Rh1 Si1 Ti1, (100)-oriented slab, approximately 12 Å thick, with Hf on the outermost Ti sites; PBEsol; calculated energy band gap 0.00 eV
As1 Sb1 Sn1 Zn1 in #9; LDA; calculated energy band gap 0.00 eV
Al5 P4 Sb1 in #82, (100)-oriented surface, film thickness 17.7 Å; HSE06; calculated energy band gap 1.24 eV
As1 P12 Sb3 in #160; HSE06+D3(BJ); calculated energy band gap 0.00 eV
Au1 In2 Sb1 Sn2 in #166, (10-10)-oriented surface, film thickness 9.2 Å; HSE06; calculated energy band gap 0.00 eV
YScAl2 in P4/mmm; HSE06; calculated energy band gap 0.00 eV
Cu3 Ni3 Sn2 in #6; rMS-RPBEl; calculated energy band gap 0.00 eV
Ga5 Sn1 Ti4 in #83, (110)-oriented surface, film thickness 17.9 Å; HSE06; calculated energy band gap 0.00 eV
Nb1 Rh3 in #221, (111)-oriented surface, film thickness 4.4 Å; LDA; calculated energy band gap 0.00 eV
Al3 Ge2 Mg3 Zn1 in #189, (10-10)-oriented surface, film thickness 11.7 Å; PBEsol; calculated energy band gap 0.00 eV
Fe2 Mn1 Pt1 in #139, (100)-oriented surface, film thickness 3.6 Å; HSE12s (remark: not the ground state); calculated energy band gap 0.00 eV
Fr1 Lu1 Se2, (11-20)-oriented slab, ~8 Å thick, indexed on the ordered crystal's axes, outermost Fr replaced by Cs; HSE06; calculated energy band gap 2.93 eV
PdHg in P213; r2SCAN; calculated energy band gap 0.00 eV
Sc2FeZnB in C2/m; PBEsol+DMFT; calculated energy band gap 0.00 eV
As5 B1 Ga2 In2 in #8, (010)-oriented surface, film thickness 5.9 Å; HSE06; calculated energy band gap 0.67 eV
As2 Se4 Sr1 in #1; HSE06; calculated energy band gap 1.66 eV